DFT results

Q: What does HSE06 on r2SCAN+rVV10 geometries give for Ca/Nb co-doped tetragonal HfO2 (P42/nmc) with 6.25% Ca and 12.5% Nb on the cation sites (zero external stress, random alloy modelled by one Hf26Nb4Ca2O64 SQS) (remark: not checked against measurements; the tetragonal cell is distorted, and is tetragonal only on average)?
A: The highest occupied state relative to that of the ferroelectric Pca2_1 phase (anion alignment) is -0.06 eV and the CBO with respect to the polar Pca21 phase, aligned at the anions is 0.02 eV.

Q: What does HSE06 on r2SCAN+rVV10 geometries give for monoclinic-phase HfO2 (P21/c) with 3.12% of anion sites occupied by N and 3.12% by H (Hf32O60N2H2 supercell, zero stress) (remark: not checked against measurements)?
A: The highest occupied state relative to that of the ferroelectric Pca2_1 phase (anion alignment) is 0.02 eV and the CBO with respect to the polar Pca21 phase, aligned at the anions is -0.21 eV.

Q: What does HSE06 on r2SCAN+rVV10 geometries give for (Y, Mo):HfO2, antipolar orthorhombic Pbca, Y/(all cations) = 12.5%, Mo/(all cations) = 6.25% (zero external stress, random alloy modelled by one Hf26Y4Mo2O64 SQS) (remark: not checked against measurements)?
A: The highest occupied state relative to that of the ferroelectric Pca2_1 phase (anion alignment) is -0.07 eV and the CBO with respect to the polar Pca21 phase, aligned at the anions is -0.07 eV.

Task: estimate the HSE06 on r2SCAN+rVV10 geometries result for tetragonal P42/nmc ZrO2 co-doped with V on 3.12% of cation sites and N on 1.56% of anion sites (zero external stress, random alloy modelled by one Zr31VO63N SQS) (remark: not checked against measurements).
Answer: highest occupied state relative to that of the ferroelectric Pca2_1 phase (anion alignment) 0.08 eV and CBO with respect to the polar Pca21 phase, aligned at the anions 0.41 eV

Task: estimate the HSE06 on r2SCAN+rVV10 geometries result for monoclinic Hf0.5Zr0.5O2 of space group P21/c doped with Y at a 6.25% cation-site fraction and H at a 3.12% anion-site fraction (zero external stress, random alloy modelled by one Hf15Zr15Y2O62H2 SQS) (remark: not checked against measurements).
Answer: highest occupied state relative to that of the ferroelectric Pca2_1 phase (anion alignment) -0.02 eV and CBO with respect to the polar Pca21 phase, aligned at the anions -0.19 eV

Q: What does HSE06 on r2SCAN+rVV10 geometries give for Ba/Nb co-doped tetragonal HfO2 (P42/nmc) with 6.25% Ba and 12.5% Nb on the cation sites (zero external stress, random alloy modelled by one Hf26Nb4Ba2O64 SQS) (remark: not checked against measurements; the tetragonal cell is distorted, and is tetragonal only on average)?
A: The highest occupied state relative to that of the ferroelectric Pca2_1 phase (anion alignment) is -0.47 eV and the CBO with respect to the polar Pca21 phase, aligned at the anions is 0.12 eV.

Task: estimate the HSE06 on r2SCAN+rVV10 geometries result for monoclinic ZrO2 of space group P21/c doped with Sc at a 3.12% cation-site fraction and H at a 1.56% anion-site fraction (zero external stress, random alloy modelled by one Zr31ScO63H SQS) (remark: not checked against measurements).
Answer: highest occupied state relative to that of the ferroelectric Pca2_1 phase (anion alignment) -0.02 eV and CBO with respect to the polar Pca21 phase, aligned at the anions -0.23 eV

Task: estimate the HSE06 on r2SCAN+rVV10 geometries result for (Sr, Ta):Hf0.5Zr0.5O2, antipolar orthorhombic Pbca, Sr/(all cations) = 3.12%, Ta/(all cations) = 6.25% (zero external stress, random alloy modelled by one Zr15Hf14Ta2SrO64 SQS) (remark: not checked against measurements).
Answer: highest occupied state relative to that of the ferroelectric Pca2_1 phase (anion alignment) 0.01 eV and CBO with respect to the polar Pca21 phase, aligned at the anions -0.04 eV

Task: estimate the HSE06 on r2SCAN+rVV10 geometries result for antipolar Pbca-Hf0.25Zr0.75O2 with 6.25% of the host cations replaced by strontium and 3.12% of the oxygen sites left vacant to compensate (zero external stress, random alloy modelled by one Zr23Hf7Sr2O62 SQS) (remark: not checked against measurements).
Answer: highest occupied state relative to that of the ferroelectric Pca2_1 phase (anion alignment) -0.11 eV and CBO with respect to the polar Pca21 phase, aligned at the anions 0.15 eV

Task: estimate the HSE06 on r2SCAN+rVV10 geometries result for (Y, V):ZrO2, antipolar orthorhombic Pbca, Y/(all cations) = 3.12%, V/(all cations) = 3.12% (zero external stress, random alloy modelled by one Zr30YVO64 SQS) (remark: not checked against measurements).
Answer: highest occupied state relative to that of the ferroelectric Pca2_1 phase (anion alignment) -0.14 eV and CBO with respect to the polar Pca21 phase, aligned at the anions -0.20 eV

Q: What does HSE06 on r2SCAN+rVV10 geometries give for monoclinic ZrO2 of space group P21/c doped with Sc at a 6.25% cation-site fraction and Cl at a 3.12% anion-site fraction (zero external stress, random alloy modelled by one Zr30Sc2O62Cl2 SQS) (remark: not checked against measurements)?
A: The highest occupied state relative to that of the ferroelectric Pca2_1 phase (anion alignment) is 0.01 eV and the CBO with respect to the polar Pca21 phase, aligned at the anions is -0.14 eV.

Q: What does HSE06 on r2SCAN+rVV10 geometries give for Ti:Hf0.25Zr0.75O2 in the antipolar Pbca phase, 3.12 cation% Ti (zero external stress, random alloy modelled by one Zr24Hf7TiO64 SQS) (remark: not checked against measurements)?
A: The highest occupied state relative to that of the ferroelectric Pca2_1 phase (anion alignment) is -0.12 eV and the CBO with respect to the polar Pca21 phase, aligned at the anions is -0.06 eV.